Computed values

According to r2SCAN meta-GGA, monoclinic Ge3Si3C2 (Cm) has a density of states within about 0.2 eV of the Fermi level of 0.070 states/eV per atom.
At the DFT (PBEsol) level, cubic MgHfPtZn (F-43m) (-0.75% isotropic strain within the (001) plane) shows a density of states within about 0.2 eV of the Fermi level of 0.446 states/eV per atom, a mean Fermi velocity of 4.258 10⁵ m/s, an energy relative to the unstrained cell of 0.544 meV/atom and a mean in-plane stress, positive in tension of -0.726 GPa.
According to AM05, trigonal InGaBi2 (P3m1) has a density of states within about 0.2 eV of the Fermi level of 0.089 states/eV per atom.
At the DFT (PBEsol) level, rock-salt InP (Fm-3m) shows a density of states within about 0.2 eV of the Fermi level of 0.526 states/eV per atom and a mean Fermi velocity of 7.543 10⁵ m/s.
According to DFT (PBEsol), tetragonal RuNi2AgAl4 (P4/mmm) has a density of states within about 0.2 eV of the Fermi level of 0.477 states/eV per atom, a shear modulus (Hill average) of 53.10 GPa, a Young's modulus (Hill average) of 143.9 GPa, an elastic constant C11 of 274.0 GPa, an elastic constant C12 of 73.40 GPa and an elastic constant C13 of 150.7 GPa.
At the DFT (PBEsol) level, monoclinic Ba2MgIn3 (Cm) (at 2 gigapascals) shows a density of states within about 0.2 eV of the Fermi level of 0.585 states/eV per atom.
According to r²SCAN+SOC, hexagonal LuCuGe (P63/mmc) has a density of states within about 0.2 eV of the Fermi level of 0.265 states/eV per atom.
At the DFT-LDA level, tetragonal Hf2Si (I4/mcm) shows a density of states within about 0.2 eV of the Fermi level of 0.410 states/eV per atom.